DFT results

crystal	space group	functional	energy offset between the first and second valence bands [eV]
Li3Pm2DySe6	No. 12	r²SCAN	0.11
MnH3C7O3	No. 2	r2SCAN+rVV10	0.20
HgCd2S3	Cmc21	r2SCAN+rVV10	0.00
BaZrN2	No. 129	r²SCAN	0.00
CsGeClF2	P21/m	r2SCAN+rVV10	0.12
RbKH2Cl4	No. 97	r²SCAN	0.00
KLiSO4	P31c	r²SCAN	0.00
Na2AlF5	Cmcm	r²SCAN	0.00
Ca3Zr3WN8	R-3m	r²SCAN	0.00
Rb4P2Se9	No. 15	r2SCAN+rVV10	0.00
Cu6PS5Br	R3c	r²SCAN	0.00
Ba3LaTa3O12	No. 160	r²SCAN	0.00